Calculated properties

According to DFT-r2SCAN, NaBeP (space group Pnma) has a density of 2.37 g/cm³, an energy above competing phases of 133 meV/atom and a cohesive energy of 3.21 eV/atom.
At the DFT-PBE level, AlNiB (space group #63) shows a net magnetic moment of 0.00 μB per atom.